Simulation summary

compound	case	theory	remark	O 1s XPS binding energy shift (initial-state approximation) referenced to the mean of all O sites in the defect-free film [eV]	initial-state O 1s core-level binding energy shift relative to the same atom in the defect-free structure [eV]
amorphous InGaZnO<sub>4</sub> quenched at 270 K/ps	O atom (bonded to 4 In; 3.25 Å from the defect) at interstitial H (charge -1; as a hydroxyl; nearest metals Zn at 2.6 Å, In at 2.7 Å, In at 2.7 Å, In at 2.7 Å and In at 2.9 Å)	r²SCAN	not checked against measurements; a learned potential made the glass; it may ionize in a larger cell; metals trap two of the electrons, and in HSE06 such forms are almost never as stable as charge +1; without the cell's charged background, about 0.2 eV higher per unit of positive charge; with the core hole its sign may differ	-0.34	0.24